DFT results

1. hafnium diboride (P6/mmm), Pt diffusing interstitially: optB86b-vdW on r2SCAN geometries (remark: not checked against measurements) in-plane migration barrier, (001) plane 4.51 eV, upper bound on the migration barrier for three-dimensional diffusion 4.76 eV, relative energy of the true interstitial configuration, referenced to the most stable configuration with the atom on a host site 4.14 eV, direct interstitial hopping barrier (no intermediate substitutional configuration) 0.36 eV
2. ZrC (Fm-3m), In migration by the vacancy mechanism, on C's site, paired with a vacancy of C: PBEsol on r2SCAN geometries (remark: not checked against measurements; activation energies built on it missed their lab check) migration energy for three-dimensional diffusion 3.39 eV, E_saddle,max (solute hops) − E_min (solute–vacancy pair) 2.10 eV
3. ruthenium monosilicide (Pm-3m), Sb diffusion via vacancies, on Si's site, paired with a vacancy of Si: PBEsol on r2SCAN geometries (remark: not checked against measurements; activation energies built on it missed their lab check) migration energy for three-dimensional diffusion 2.78 eV, E_saddle,max (solute hops) − E_min (solute–vacancy pair) 2.78 eV
4. diffusion of the pair of substitutional S and a vacancy on Si sites along the (113) twin boundary in C54 TiSi2, with a the shortest axis and c the longest: DFT (PBEsol) (remark: not checked against measurements) activation energy for migration along [1-10] 1.45 eV, migration barrier in the plane, perpendicular to [1-10] 1.68 eV, lowest-direction migration energy relative to bulk 0.46 eV, migration barrier in the easiest direction minus the bulk's, plus the segregation energy -1.37 eV
5. nickel monoaluminide (Pm-3m), Re diffusion via vacancies, on Ni's site, paired with a vacancy of Ni: r2SCAN meta-GGA (remark: not checked against measurements; activation energies built on it missed their lab check) migration energy for three-dimensional diffusion 3.68 eV, E_saddle,max (solute hops) − E_min (solute–vacancy pair) 3.68 eV
6. tantalum carbide (Fm-3m), Be diffusion via vacancies, on Ta's site, paired with a vacancy of Ta: r2SCAN meta-GGA (remark: not checked against measurements; the lowest pair isn't fully relaxed; activation energies built on it missed their lab check) migration energy for three-dimensional diffusion 4.13 eV, E_saddle,max (solute hops) − E_min (solute–vacancy pair) 4.13 eV
7. vanadium nitride (P-6m2), Ni diffusion via vacancies, on V's site, paired with a vacancy of V: PBEsol on r2SCAN geometries (remark: not checked against measurements; activation energies built on it missed their lab check) in-plane migration barrier, (001) plane 2.33 eV, upper bound on the migration barrier for three-dimensional diffusion 2.97 eV, E_saddle,max (solute hops) − E_min (solute–vacancy pair) 1.94 eV
8. zirconium diboride (P6/mmm), Mn diffusing interstitially: PBEsol on r2SCAN geometries (remark: not checked against measurements) in-plane migration barrier, (001) plane 0.95 eV, migration energy for three-dimensional diffusion 1.38 eV, relative energy of the true interstitial configuration, referenced to the most stable configuration with the atom on a host site 0.41 eV, direct interstitial hopping barrier (no intermediate substitutional configuration) 0.54 eV
9. niobium disilicide (P6222), W diffusion via vacancies, on Nb's site, paired with a vacancy of Nb: RPBE on r2SCAN geometries (remark: not checked against measurements; activation energies built on it missed their lab check) migration energy for three-dimensional diffusion 5.14 eV, E_saddle,max (solute hops) − E_min (solute–vacancy pair) 5.14 eV
10. diffusion of the interstitial N along the coincidence interface of tetragonal MoSi2(110) with N-terminated WC-type TaN(0001), matched at 4:9 surface cells, rotated by 0.1°, TaN strained by 2.8% and 2.5%: RPBE (remark: the same calculation in r2SCAN missed its lab check; an idealized interface; some host atoms leave their sites in the lowest form) activation energy for migration along [-111] 1.96 eV, migration barrier in the plane, perpendicular to [-111] 1.96 eV, lowest-direction migration energy relative to bulk 1.09 eV, migration barrier in the easiest direction minus the bulk's, plus the segregation energy -2.22 eV
11. TiC (Fm-3m), K migration by the vacancy mechanism, on Ti's site, paired with a vacancy of Ti: PBEsol on r2SCAN geometries (remark: not checked against measurements; an upper bound; a lower path may be missing; activation energies built on it missed their lab check) migration energy for three-dimensional diffusion 5.47 eV, E_saddle,max (solute hops) − E_min (solute–vacancy pair) 1.39 eV
12. tantalum nitride (P-62m), Ni diffusing interstitially: PBEsol on r2SCAN geometries (remark: not checked against measurements) E_m along [001] 1.70 eV, migration energy for three-dimensional diffusion 2.85 eV